DFT results

DFT-PBEsol gives ZnBe3O3Se [Pm] (ε = +1.5% along [100], all other strain components zero) an average nearest-neighbor distance ⟨d_NN⟩ of 1.737 Å, a shortest Se–neighbor distance in the first coordination shell of 2.169 Å and a longest Se bond length in the first coordination shell of 2.780 Å.

DFT-PBEsol predicts that Al2Zr4CN [P-3m1] (ε = -4.5% along [11-20], all other strain components zero) has an average nearest-neighbor distance ⟨d_NN⟩ of 2.402 Å, a shortest Al–neighbor distance in the first coordination shell of 2.939 Å and a longest Al bond length in the first coordination shell of 3.227 Å.

DFT-PBE predicts that Ti6ZrN7 [R-3m] (ε = +1.5% along [1-100], all other strain components zero) has an average nearest-neighbor distance ⟨d_NN⟩ of 2.145 Å, a shortest Zr–neighbor distance in the first coordination shell of 2.258 Å and a longest Zr bond length in the first coordination shell of 2.268 Å.

DFT-PBE gives a sheet of MoO3 (+1.6% biaxial strain in its plane) an average nearest-neighbor distance ⟨d_NN⟩ of 1.769 Å, a height difference Δz between the highest and lowest atoms of 6.258 Å, a shortest Mo–neighbor distance in the first coordination shell of 1.680 Å and a longest Mo bond length in the first coordination shell of 2.259 Å.

DFT-PBEsol gives Cd3PSb [Pmm2] (+1% biaxial strain in the (001) plane, other dimensions held) an average nearest-neighbor distance ⟨d_NN⟩ of 2.728 Å, a shortest Cd–neighbor distance in the first coordination shell of 2.667 Å and a longest Cd bond length in the first coordination shell of 3.512 Å.

DFT-PBE predicts that Ag4Hg2Cl5Br [P3m1] (using the Au2Ag4Cl5Br cell parameters) has an average nearest-neighbor distance ⟨d_NN⟩ of 2.644 Å and a mean first-shell distance at the Hg site of 2.929 Å.

rev-vdW-DF2 gives PbSnS2 [P3m1] (on the lattice of PbZnS2) an average nearest-neighbor distance ⟨d_NN⟩ of 2.575 Å and an average Sn-site bond length (4 nearest neighbors) of 2.569 Å.

DFT-PBE gives W3N8 [Cmmm] (+1% biaxial strain in the (100) plane, other dimensions held) an average nearest-neighbor distance ⟨d_NN⟩ of 1.980 Å, a shortest W–neighbor distance in the first coordination shell of 1.971 Å and a longest W bond length in the first coordination shell of 2.264 Å.

DFT-PBE gives Zr2NSe [P4/mmm] (using the Zr2NS cell parameters) an average nearest-neighbor distance ⟨d_NN⟩ of 2.467 Å and an average Se-site bond length (6 nearest neighbors) of 2.468 Å.

DFT-PBEsol gives a sheet of MoS2 (+0.75% uniaxial strain along a shortest lattice vector) an average nearest-neighbor distance ⟨d_NN⟩ of 2.389 Å, a height difference Δz between the highest and lowest atoms of 3.113 Å, a shortest Mo–neighbor distance in the first coordination shell of 2.389 Å, a longest Mo bond length in the first coordination shell of 2.395 Å and a resulting in-plane strain in the transverse direction of -0.175 %.

r²SCAN+D3(BJ) predicts that ordered InSe0.5S0.5 [P-6m2] (+2% biaxial strain parallel to (0001), zero out-of-plane strain) has an average nearest-neighbor distance ⟨d_NN⟩ of 2.604 Å, a shortest Se–neighbor distance in the first coordination shell of 2.646 Å and a longest Se bond length in the first coordination shell of 2.646 Å.

DFT-PBE gives cubic AlNdO3 (using the GdAlO3 cell parameters) an average nearest-neighbor distance ⟨d_NN⟩ of 2.023 Å and an average Nd-site bond length (12 nearest neighbors) of 2.642 Å.

DFT-PBE gives CoRh7Ru6 [P3m1] (+2% biaxial strain parallel to (0001), zero out-of-plane strain) an average nearest-neighbor distance ⟨d_NN⟩ of 2.663 Å, a shortest Ru–neighbor distance in the first coordination shell of 2.586 Å and a longest Ru bond length in the first coordination shell of 2.769 Å.

DFT-PBE gives PbSiCSn [P3m1] (using the GeSiCSn cell parameters) an average nearest-neighbor distance ⟨d_NN⟩ of 2.098 Å and an average Pb-site bond length (4 nearest neighbors) of 2.542 Å.

DFT-PBEsol predicts that Ti3NbSi3Ge [Pm] (+3% shear, axes [010] and [001]) has an average nearest-neighbor distance ⟨d_NN⟩ of 2.539 Å, a shortest Nb–neighbor distance in the first coordination shell of 2.548 Å and a longest Nb bond length in the first coordination shell of 2.968 Å.

DFT-PBEsol gives wurtzite MgSe (+5.4% shear, axes [0001] and [11-20]) an average nearest-neighbor distance ⟨d_NN⟩ of 2.564 Å, a shortest Mg–neighbor distance in the first coordination shell of 2.564 Å and a longest Mg bond length in the first coordination shell of 2.577 Å.

DFT-r2SCAN gives Hf3Zr2N5 [R-3m] (+2% uniaxial strain along [1-100], other dimensions held) an average nearest-neighbor distance ⟨d_NN⟩ of 2.255 Å, a shortest Zr–neighbor distance in the first coordination shell of 2.322 Å and a longest Zr bond length in the first coordination shell of 2.356 Å.

PBE+D3(BJ) predicts that BiSbS3 [C2/m] (using the BiSbSe3 cell parameters) has an average nearest-neighbor distance ⟨d_NN⟩ of 2.561 Å and a mean first-shell distance at the S site of 2.796 Å.

DFT (LDA) gives hcp La (+3% biaxial strain parallel to (0001), zero out-of-plane strain) an average nearest-neighbor distance ⟨d_NN⟩ of 3.639 Å, a shortest La–neighbor distance in the first coordination shell of 3.639 Å and a longest La bond length in the first coordination shell of 3.673 Å.

r²SCAN+D3(BJ) gives MoWSe3Te [P3m1] (-3.6% biaxial strain parallel to (0001), zero out-of-plane strain) an average nearest-neighbor distance ⟨d_NN⟩ of 2.540 Å, a shortest Mo–neighbor distance in the first coordination shell of 2.503 Å and a longest Mo bond length in the first coordination shell of 2.683 Å.

DFT-PBE gives ordered Zr0.25Ti0.75Si [Pm] (+2.4% biaxial strain parallel to (100), zero out-of-plane strain) an average nearest-neighbor distance ⟨d_NN⟩ of 2.555 Å, a shortest Si–neighbor distance in the first coordination shell of 2.455 Å and a longest Si bond length in the first coordination shell of 2.909 Å.

DFT-PBEsol predicts that a two-dimensional crystal of Bi3GaIn2S9 (remark: doubtful) has an average nearest-neighbor distance ⟨d_NN⟩ of 2.601 Å.

DFT-PBE gives Os3NiSb3As5 [Pm] (on the lattice of Fe3NiSb3As5) an average nearest-neighbor distance ⟨d_NN⟩ of 2.432 Å and an average Os-site bond length (6 nearest neighbors) of 2.504 Å.

DFT-PBE gives Al6TaTi [P4/mmm] (+1% biaxial strain parallel to (001), zero out-of-plane strain) an average nearest-neighbor distance ⟨d_NN⟩ of 2.749 Å, a shortest Al–neighbor distance in the first coordination shell of 2.749 Å and a longest Al bond length in the first coordination shell of 2.909 Å.

PBE+D3(BJ) gives MoVS3Se [P3m1] (using the TaMoS3Se cell parameters) an average nearest-neighbor distance ⟨d_NN⟩ of 2.412 Å and an average V-site bond length (6 nearest neighbors) of 2.425 Å.

DFT-PBE gives a two-dimensional crystal of ordered TiSe0.5Te1.5 (using the Mo2SeTe3 cell parameters) an average nearest-neighbor distance ⟨d_NN⟩ of 2.642 Å, a height difference Δz between the highest and lowest atoms of 3.833 Å and an average Ti-site bond length (6 nearest neighbors) of 2.717 Å.

DFT-PBEsol gives a two-dimensional crystal of VNbS2Se2 an average nearest-neighbor distance ⟨d_NN⟩ of 2.417 Å, a height difference Δz between the highest and lowest atoms of 3.268 Å, a lattice constant a of 3.299 Å, a unit-cell edge length b of 5.699 Å and an average Nb-site bond length (6 nearest neighbors) of 2.481 Å.

DFT-PBEsol predicts that Ti3PtSi4 [Pm] (+1.6% biaxial strain in the (001) plane, other dimensions held) has an average nearest-neighbor distance ⟨d_NN⟩ of 2.499 Å, a shortest Si–neighbor distance in the first coordination shell of 2.465 Å and a longest Si bond length in the first coordination shell of 2.793 Å.

DFT-r2SCAN gives Ti2HfCa3O9 [P-3m1] (using the Sr3HfTi2O9 cell parameters) an average nearest-neighbor distance ⟨d_NN⟩ of 2.083 Å and an average Ca-site bond length (12 nearest neighbors) of 2.819 Å.

rev-vdW-DF2 gives Mo2SeTe3 [P3m1] (-3% uniaxial strain along [0001], other dimensions held) an average nearest-neighbor distance ⟨d_NN⟩ of 2.667 Å, a shortest Se–neighbor distance in the first coordination shell of 2.565 Å and a longest Se bond length in the first coordination shell of 2.565 Å.

DFT-PBE gives a two-dimensional crystal of FeMnP2Se6 an average nearest-neighbor distance ⟨d_NN⟩ of 2.309 Å, a height difference Δz between the highest and lowest atoms of 3.168 Å, a lattice constant a of 6.222 Å and an average Se-site bond length (3 nearest neighbors) of 2.463 Å.

DFT-PBEsol predicts that La8N4S3Se3 [Pm] (-2.25% biaxial strain parallel to (001), zero out-of-plane strain) has an average nearest-neighbor distance ⟨d_NN⟩ of 2.537 Å, a shortest N–neighbor distance in the first coordination shell of 2.315 Å and a longest N bond length in the first coordination shell of 2.393 Å.